Within r2SCAN, MnNi3ScZr in R3m is found to have a reflectivity for light of wavelength 450 nm of 54 %, a reflectivity for light of wavelength 550 nm of 58 %, a reflectivity for light of wavelength 633 nm of 58 % and a reflectivity for light of wavelength 650 nm of 59 %. Within r2SCAN, InLiPdRh in F-43m is found to have a reflectivity for light of wavelength 450 nm of 53 %, a reflectivity for light of wavelength 550 nm of 59 %, a reflectivity for light of wavelength 633 nm of 60 % and a reflectivity for light of wavelength 650 nm of 60 %. Cu3ZnNi4O12 in Im-3 was studied in r2SCAN+U, where its reflectivity for light of wavelength 450 nm equals 34 %, its reflectivity for light of wavelength 550 nm equals 29 %, its reflectivity for light of wavelength 633 nm equals 33 % and its reflectivity for light of wavelength 650 nm equals 34 %. CTaTi2Zn in P4/mmm was studied in r2SCAN, where its reflectivity for light of wavelength 450 nm equals 59 %, its reflectivity for light of wavelength 550 nm equals 52 %, its reflectivity for light of wavelength 633 nm equals 51 % and its reflectivity for light of wavelength 650 nm equals 50 %.